Calculated properties

With DFT-r2SCAN, we obtain for MgScCu [#63] a formation energy of -0.17 eV/atom.
With EAM (force field), we obtain for Cu2AgAu [#10] a volume of 14.7 Å³/atom.
With DFT-r2SCAN, we obtain for MgCN2 [#194] (+2.25% shear deformation between [1-100] and [0001]) an energy relative to the unstrained cell of 0.084 meV/atom and a shear stress of 0.116 GPa.
Calculations on InNiBi [F-43m] with HSEsol yield a theoretical band gap of 0.00 eV.